## SrCr3Ga5 (space group P3m1)
DFT (r2SCAN) results
density: 5.93 g/cm³
energy above competing phases: 26 meV/atom
cohesive energy: 3.21 eV/atom
states at Fermi level: 0.35 per eV per atom

## FeCo4 (space group I4/m)
DFT (r2SCAN) results
density: 8.70 g/cm³
energy above competing phases: 7 meV/atom
cohesive energy: 4.80 eV/atom
states at Fermi level: 0.73 per eV per atom

## Ru3Pd (space group P-3m1, No. 164)
DFT (r2SCAN) results
density: 12.29 g/cm³
energy above competing phases: 7 meV/atom
cohesive energy: 5.74 eV/atom
states at Fermi level: 0.93 per eV per atom

## LiTaMnH6 (space group F-43m)
DFT (r2SCAN) results
density: 7.07 g/cm³
energy above competing phases: 54 meV/atom
cohesive energy: 3.12 eV/atom
states at Fermi level: 0.29 per eV per atom